formula; theory; remark; thermochemical reaction threshold ΔE(0 K) [eV]
dissociative attachment process e + SnF3Cl → Cl⁻ + SnF3 in the gas phase; CCSD(T)//ωB97X-D3(BJ); not checked against measurements; 0.11